Calculated properties

formula & space group & system & method & remark & result \\
\hline
orthorhombic Cd₂ZnO₃ & #44 & S substitutional on O (S_{O}) (next to 3 Cd and 1 Zn), 16.7% S-doped & r2SCANh & doubtful: differences from other cells or methods may come from unequal k-meshes, smearings or other settings & calculated largest energy gap near the Fermi level 1.103 eV; calculated HOMO-LUMO gap 1.103 eV \\
orthorhombic Sc₈Sn₂SeS₅ & #71 & - & DFT-r2SCAN & - & average nearest-neighbor distance around S (CN = 6) 2.698 Å \\
BaZn2Sb2 & I4/mmm & Te substituting for Sb, 1 in 10 & DFT-PBEsol & - & ΔE_sub -0.39 eV \\
monoclinic Ba₂CuP₂O₈ & #12 & (001) slab, slab thickness = 6.6 Å & HISS & not the ground state & calculated E_gap 4.73 eV \\
hexagonal HfZrSn & #189 & (101̄0) slab, slab thickness = 6.7 Å & DFT-HSE06 & doubtful: it includes the strain energy of another functional's geometry & E_surf 2.00 J/m² \\
cubic CoAl₂ & #225 & - & DFT-HSE06 & - & DOS within ~0.4 eV of E_F 0.453 states/eV per atom \\
cubic CaLaPdAu & #216 & (110) slab, slab thickness = 7.6 Å & rMS-RPBEl & - & vacuum work function 2.68 eV \\
monoclinic Ge₃Se₂Te & #11 & As substitutional on Te (As_{Te}), 1 out of 8 & DFT (LDA) & doubtful: it includes the strain energy of another functional's geometry & ΔE_sub 0.32 eV \\